Relaxed structures from a DFT study of a Si dangling bond (backed by two O and one Si) near the interface of SiO2 on Si(111)

They can include metastable forms and reference structures, such as a clean host or a free molecule. Learned potentials proposed many of the starting structures, and made any amorphous part.

A reaction's end (FH6O85Si182, net moment 1 μB), relaxed in HSE06:
274
Lattice="11.5491 0 0 0 13.3358 0 -0.2515 0.7446 30.4363" pbc="T T T"
Si 9.535 3.626 0.568
Si 7.601 0.216 0.664
Si 11.435 0.29 0.703
Si 0.019 6.912 0.744
Si 3.748 6.94 0.745
Si 1.839 10.29 0.736
Si 5.592 10.345 0.695
Si 9.576 10.268 0.681
Si 3.77 0.403 0.801
Si 1.948 3.465 0.757
Si 5.665 3.609 0.841
Si 7.607 6.865 0.857
Si 7.638 2.474 1.412
Si 7.577 9.18 1.359
Si 11.45 2.515 1.451
Si 1.886 5.731 1.494
Si 9.6 5.813 1.488
Si 11.48 9.148 1.501
Si 3.74 9.163 1.525
Si 1.841 12.532 1.454
Si 5.662 12.533 1.514
Si 9.533 12.482 1.48
Si 5.651 5.827 1.593
Si 3.809 2.512 1.771
Si 7.636 2.482 3.799
Si 11.46 2.503 3.828
Si 9.575 5.811 3.844
Si 7.605 9.17 3.759
Si 11.465 9.152 3.849
Si 1.837 12.509 3.825
Si 9.537 12.491 3.836
Si 1.862 5.786 3.857
Si 5.675 5.833 3.922
Si 3.763 9.163 3.87
Si 5.679 12.508 3.867
Si 3.78 2.498 4.058
Si 9.544 1.377 4.62
Si 7.631 4.707 4.607
Si 1.839 8.027 4.618
Si 5.7 8.07 4.637
Si 9.522 8.051 4.597
Si 3.75 11.392 4.641
Si 7.61 11.374 4.608
Si 11.465 11.383 4.616
Si 1.812 1.373 4.67
Si 5.732 1.375 4.682
Si 3.767 4.732 4.735
Si 11.479 4.705 4.653
Si 1.822 1.368 7.025
Si 5.718 1.37 7.024
Si 9.543 1.377 6.981
Si 7.632 4.715 6.966
Si 11.476 4.711 7
Si 1.845 8.038 6.972
Si 9.534 8.05 6.968
Si 5.703 8.065 6.991
Si 3.759 11.386 7
Si 7.62 11.371 6.97
Si 11.463 11.381 6.973
Si 3.771 4.724 7.059
Si 7.633 0.247 7.777
Si 3.768 0.271 7.791
Si 11.446 0.252 7.793
Si 1.84 3.596 7.792
Si 5.717 3.604 7.765
Si 9.545 3.601 7.757
Si 7.616 6.937 7.769
Si 11.466 6.942 7.757
Si 3.774 6.954 7.779
Si 1.828 10.259 7.757
Si 5.693 10.282 7.776
Si 9.543 10.268 7.765
Si 1.849 3.597 10.136
Si 5.731 3.602 10.107
Si 9.551 3.606 10.104
Si -0.065 6.942 10.115
Si 3.78 6.94 10.122
Si 7.621 6.939 10.132
Si 1.827 10.25 10.112
Si 5.702 10.277 10.131
Si 9.552 10.27 10.13
Si 7.627 13.58 10.127
Si 11.447 13.582 10.149
Si 3.773 0.269 10.156
Si -0.087 2.482 10.881
Si 3.801 2.517 10.883
Si 7.646 2.468 10.878
Si 1.861 5.822 10.898
Si 5.693 5.812 10.9
Si 9.56 5.833 10.874
Si -0.091 9.145 10.94
Si 3.765 9.162 10.876
Si 7.631 9.167 10.91
Si 1.835 12.466 10.889
Si 5.703 12.487 10.934
Si 9.524 12.477 10.958
Si -0.078 2.481 13.221
Si 3.827 2.545 13.227
Si 7.664 2.461 13.223
Si 9.575 5.838 13.217
Si 3.763 9.157 13.212
Si 1.826 12.445 13.237
Si 1.878 5.822 13.255
Si 5.698 5.806 13.257
Si -0.104 9.132 13.316
Si 7.64 9.172 13.269
Si 5.701 12.484 13.298
Si 9.499 12.482 13.329
Si 1.899 1.38 13.831
Si 7.666 4.691 13.918
Si 5.7 8.048 13.929
Si 5.725 1.4 14.007
Si -0.055 4.702 13.975
Si 1.867 8.036 14.029
Si 3.764 11.354 14.02
Si 9.576 1.383 14.089
Si 3.777 4.733 14.143
Si 9.509 8.013 14.117
Si 11.428 11.368 14.057
Si 7.589 11.353 14.176
Si 1.95 1.315 16.121
Si 7.696 4.658 16.234
Si 5.702 8.044 16.244
Si 5.731 1.405 16.347
Si -0.052 4.711 16.318
Si 1.89 8.035 16.38
Si 3.737 11.327 16.367
Si 11.373 11.351 16.414
Si 9.604 1.403 16.474
Si 9.463 7.948 16.512
Si 3.815 4.761 16.58
Si 7.547 11.325 16.593
Si 1.843 3.492 16.971
Si 0.062 13.618 17.01
Si 3.83 13.565 17.025
Si 5.811 3.628 17.14
Si 7.443 6.783 17.148
Si -0.042 6.923 17.116
Si 1.76 10.261 17.09
Si 9.611 3.661 17.218
Si 7.621 13.633 17.156
Si 3.862 7.065 17.289
Si 5.563 10.149 17.267
Si 9.487 10.165 17.303
H 3.783 13.602 18.504
O 0.568 0.493 18.599
O 6.91 6.46 18.704
O 1.614 10.25 18.725
O 7.462 0.532 18.785
O 1.495 3.07 18.778
O 6.112 3.873 18.755
O 9.766 3.889 18.864
O 4.146 7.437 18.898
O 5.263 9.839 18.884
O 9.551 9.964 18.958
H 1.393 3.876 19.328
Si 0.121 6.795 19.428
Si 1.196 1.565 19.581
Si 6.548 5.166 19.636
F 1.2 5.617 19.756
Si 4.558 8.716 19.843
O 10.271 6.233 20.054
O 0.677 8.163 20.1
Si 1.627 9.499 20.14
O 7.972 11.684 20.108
O 2.584 1.129 20.239
Si 9.512 4.786 20.199
Si 8.038 13.289 20.155
O 7.925 4.882 20.435
Si 8.893 10.385 20.371
O 9.558 13.782 20.361
O 3.16 9.182 20.513
O 0.147 1.88 20.739
O 5.313 5.365 20.677
O 7.985 9.236 21.036
O 5.54 8.479 21.131
O 1.085 10.554 21.224
O 10.034 10.719 21.444
O 7.216 13.843 21.393
Si 10.649 0.859 21.461
O 10.114 4.104 21.513
O 4.782 1.409 21.552
Si 3.192 1.48 21.7
O -0.114 12.865 21.911
Si 6.721 9.145 22.044
Si -0.12 11.249 22.02
O 2.708 2.972 22.109
Si 5.197 5.501 22.286
Si 6.047 0.881 22.397
O 1.397 6.821 22.607
O 6.322 10.605 22.612
O 10.051 1.748 22.675
O 6.647 6.075 22.679
O 3.951 6.432 22.771
O 2.643 13.783 22.819
Si 10.43 3.327 22.88
H 0.628 7.244 22.988
O 5.125 4.09 23.073
O 0.427 3.445 23.222
O 5.591 12.96 23.264
O 6.599 1.995 23.407
O 7.128 8.384 23.433
Si 1.988 3.393 23.512
Si 2.563 6.342 23.625
O 0.008 10.827 23.556
Si 6.05 11.557 23.882
Si 7.039 6.878 24.009
O 9.689 3.994 24.127
O 2.453 4.803 24.07
Si 5.99 3.271 24.161
Si 2.268 0.697 24.389
O 2.347 2.288 24.628
O 8.437 6.312 24.625
O 0.753 13.59 24.658
O 7.224 4.056 24.808
O 4.822 11.049 24.789
O 2.303 10.876 24.942
O 7.332 11.761 24.86
H 9.867 13.093 24.888
O 2.373 7.135 25.029
Si 0.725 10.574 24.969
Si 8.647 4.752 25.073
O 5.814 6.622 25.056
O 0.591 9.013 25.298
O 3.314 13.242 25.324
O 5.016 2.862 25.377
Si 3.551 11.659 25.575
Si 11.121 13.061 25.637
O 0.021 11.548 26.046
Si 1.47 7.93 26.11
Si 7.534 11.983 26.458
O 9.1 4.646 26.617
Si 5.739 6.279 26.644
O 7.508 13.547 26.848
Si 5.085 3.264 26.943
O 8.935 11.308 26.906
O 10.985 13.972 26.947
O 5.795 4.718 27.034
O 0.338 7.134 26.972
O 7.046 7.031 27.167
O 2.469 8.588 27.198
O 3.763 11.456 27.165
O 4.37 6.816 27.27
O 6.356 11.258 27.257
O 3.633 3.333 27.614
O 5.917 2.137 27.727
O 8.483 2.413 27.8
O 10.932 3.15 27.804
O 10.624 9.378 27.792
O 1.573 1.79 27.931
Si 9.421 3.707 27.902
Si 7.3 1.357 27.969
Si 3.761 8.088 28.034
O 4.881 9.241 28.03
Si 5.012 10.844 28.006
Si -0.022 1.664 28.054
O 9.468 7.058 28.104
Si 10.903 7.795 28.087
Si 9.307 10.278 28.096
O 8.067 9.244 28.245
Si 7.972 7.636 28.306
Si 2.688 2.649 28.719
O 9.219 4.425 29.34
O 7.311 0.751 29.459
O 11.097 1.084 29.493
O 0.004 7.632 29.546
O 3.387 7.687 29.536
O 9.466 11.101 29.469
O 5.067 11.364 29.52
O 3.506 1.589 29.638
O 1.981 3.825 29.598
O 7.277 7.239 29.688
H 1.599 10.998 29.681
H 5.253 4.369 29.797
